Simulation summary

Q: What does AMSET without the carriers' screening of phonons (r²SCAN's bands fitted to HSE06's, with spin-orbit coupling) give for RbInAs4 (No. 5) (temperature: 600, bands: hse06, carriers: electrons, doping: 19)?
A: The μe (AMSET, 600 K) is 16 cm² V⁻¹ s⁻¹, the AMSET electron mobility along the second-best axis at 600 K is 16 cm² V⁻¹ s⁻¹, the fraction of electron scattering due to polar phonons in the pure crystal at 600 K is 90 %, the electron POP scattering rate at 600 K (undoped crystal) is 146.1 per ps, the μn from AMSET at 600 K and 10¹⁹ electrons/cm³ is 14 cm² V⁻¹ s⁻¹ and the electrical conductivity at an electron concentration of 10¹⁹ cm⁻³ and 600 K (AMSET) is 22 S/cm.

Task: estimate the AMSET without the carriers' screening of phonons (r²SCAN's bands fitted to HSE06's, with spin-orbit coupling) result for CsNaSn2Sb2 (R3m).
Answer: μe (AMSET, 600 K) 92 cm² V⁻¹ s⁻¹, maximum n-type power factor at 600 K (AMSET) 38.6 μW/(cm K²), Seebeck coefficient calculated with AMSET at 600 K and an electron concentration of 10¹⁹ cm⁻³ -374 μV K⁻¹, maximum n-type thermoelectric figure of merit at 600 K for an assumed κL 1.25, AMSET electron mobility along the second-best axis at 600 K 111 cm² V⁻¹ s⁻¹ and electron POP scattering rate at 600 K (undoped crystal) 55.2 per ps

Q: What does AMSET without the carriers' screening of phonons (r²SCAN's bands fitted to HSE06's, with spin-orbit coupling) give for NaAlAs4 (No. 62) (temperature: 600, bands: hse06, carriers: electrons, doping: 19)?
A: The μe (AMSET, 600 K) is 145 cm² V⁻¹ s⁻¹, the AMSET electron mobility along the second-best axis at 600 K is 154 cm² V⁻¹ s⁻¹, the fraction of electron scattering due to polar phonons in the pure crystal at 600 K is 91 %, the electron POP scattering rate at 600 K (undoped crystal) is 57.9 per ps, the μn from AMSET at 600 K and 10¹⁹ electrons/cm³ is 116 cm² V⁻¹ s⁻¹ and the electrical conductivity at an electron concentration of 10¹⁹ cm⁻³ and 600 K (AMSET) is 186 S/cm.

Task: estimate the AMSET without the carriers' screening of phonons (r²SCAN's bands fitted to HSE06's, with spin-orbit coupling) result for hexagonal molybdenum ditelluride.
Answer: μe (AMSET, 600 K) 184 cm² V⁻¹ s⁻¹, maximum n-type power factor at 600 K (AMSET) 111.5 μW/(cm K²), Seebeck coefficient calculated with AMSET at 600 K and an electron concentration of 10¹⁹ cm⁻³ -487 μV K⁻¹, maximum n-type thermoelectric figure of merit at 600 K for an assumed κL 2.85, AMSET electron mobility along the second-best axis at 600 K 188 cm² V⁻¹ s⁻¹ and electron POP scattering rate at 600 K (undoped crystal) 13.0 per ps